MgZnAsI (space group R3̄m, No. 166) by rVV10 → calculated smallest direct gap 0.735 eV
ZnSn2C3N6 (space group C2/m), at 16 GPa by GGA-PBEsol (remark: without LO-TO splitting) → highest zone-center phonon 2045 cm-1
Ba₂Ag₅LaSe₅S (space group Cm, No. 8), biaxial ε∥ = -0.5%, (010) plane by r²SCAN (remark: without LO-TO splitting) → highest zone-center phonon 229 cm-1
Tl3TeBr (space group C2/m), +3% biaxial strain in the (100) plane, other dimensions held by SevenNet-l3i5 (machine-learned potential) (remark: without LO-TO splitting) → highest zone-center phonon 84 cm-1
PtAg₂ (space group Cmcm, No. 63) by r²SCAN → volume 16.6 Å³/atom
MgTiIrZn (space group F4̄3m, No. 216) by r²SCAN → resistivity at 300 K 38.5 μΩ cm
Zr₃Se₄TeS (space group Cm, No. 8) by HSE → calculated smallest direct gap 1.619 eV
ordered AgCl₀.₇₅Br₀.₂₅ (space group I4̄2m, No. 121), -0.75% uniaxial strain parallel to [001] by GFN1-xTB (tight binding) → calculated band gap 2.64 eV
YNi2Ga4 (space group I4/mmm) by r²SCAN → density of states within about 0.2 eV of the Fermi level 0.485 states/eV per atom
ordered Sn₀.₂Ge₀.₈ (space group R3m, No. 160) by HSE → calculated band gap 0.00 eV
RbCa₂Cl₅ (space group Immm, No. 71) by PET-OMAD-S (machine-learned potential) → lowest optical phonon at the zone centre (negative if imaginary) 41.23 cm⁻¹
SbSeCl (space group C2/m, No. 12) by rVV10 → lowest optical phonon at the zone centre (negative if imaginary) 47.08 cm⁻¹
CuGa₃As₂Te₂ (space group P4̄m2, No. 115) by r²SCAN → volume 25.0 Å³/atom
AgInAt4 (space group I-4), -0.8% biaxial strain in the (001) plane by r²SCAN → energy relative to the unstrained cell 0.131 meV/atom, mean in-plane stress, positive in tension -0.058 GPa
PdMn₈ (space group I4/mmm, No. 139), keeping the PdNi₈ lattice by GGA-PBEsol → lowest optical phonon at the zone centre (negative if imaginary) 130.5 cm⁻¹
Cu₆AsN (space group Fm3̄m, No. 225) by SOGGA11 → birefringence (extraordinary less ordinary index) 0.000
Rb₂H₂Te (space group C2/c, No. 15), biaxial ε∥ = -0.8%, (100) plane by HSE → calculated band gap 3.72 eV
AgZnPO4 (space group I-4), -1.6% biaxial strain in the (001) plane by PBEsol+U → lowest optical phonon at the zone centre (negative if imaginary) 74.43 cm⁻¹, mean electronic relative permittivity 3.156, long-wavelength refractive index (mean over directions) 1.777, birefringence (extraordinary less ordinary index) 0.002
BiSbTe₂Br₂ (space group Pm, No. 6) by rVV10 → formation energy -0.57 eV/atom
Zr₂TiPd₂In₃ (space group Amm2, No. 38) by r²SCAN → volume 19.7 Å³/atom
Cu₂GaAlO₄ (space group Pmma, No. 51) by BLYP+D3 → volume 10.9 Å³/atom
K₂GaScO₄ (space group P2/m, No. 10) by HSE → volume 12.9 Å³/atom
AlB₃P₂Sb₂ (space group Cmm2, No. 35) by PET-OMat-S (machine-learned potential) → volume 17.2 Å³/atom
IrPt₄ (space group I4/m, No. 87), +2% strain along the [110] axis, no transverse cell relaxation by GGA-PBEsol → density of states within about 0.2 eV of the Fermi level 1.575 states/eV per atom, energy relative to the unstrained cell 7.598 meV/atom, uniaxial stress, positive in tension 7.749 GPa
krypton (Kr) (space group Pm3̄n, No. 223), at 1.5 GPa by HSE06+BSE → binding energy of the lowest direct exciton 1.389 eV, energy of the lowest bright exciton 7.038 eV, refractive index at 589 nm with excitons 1.579 [experimental value: Kr (solid, Fm-3m) at ambient pressure: exciton binding energy = 1.5 eV (Frenkel exciton, gap minus lowest exciton energy), refractive index = 1.346 (at 546.1 nm, solid at the triple point)]
InGaAl₄N₃P₃ (space group Cm, No. 8), -3% uniaxial strain parallel to [100] by r²SCAN0+SOC → calculated band gap 2.24 eV
CaBi₂SO₃ (space group Cm, No. 8) by GGA-PBEsol → hole mass (harmonic mean over directions) 1.022 m_e, shear modulus (Hill average) 16.00 GPa, Young's modulus (Hill average) 40.47 GPa, highest zone-centre vibration of the computed cell 484.9 cm⁻¹, Poisson's ratio (Hill average) 0.264, longitudinal speed of sound in a polycrystal 2.835 km/s
YNiGa (space group P6̄m2, No. 187) by AM05 → volume 18.0 Å³/atom
BaSrMgB₂S₆ (space group Cm, No. 8) by r²SCAN → density 3.189 g/cm³, mean distance to the nearest neighbour 2.119 Å, lattice constant a 11.30 Å, lattice constant b 6.404 Å, lattice constant c 7.578 Å, β of the conventional cell 118.4 °
L12 PtPd₃, biaxial ε∥ = -3%, (001) plane by HSE → volume 14.7 Å³/atom
Ba₂Co₃IrAs₄ (space group C222, No. 21) by PBEsol+SOC → calculated band gap 0.00 eV
YSc₂Cu₃O₆ (space group C2/m, No. 12) by GGA-PBEsol (remark: doubtful: it relaxed to a cell whose proportions differ from the given one's by over 8%) → static dielectric constant 13.3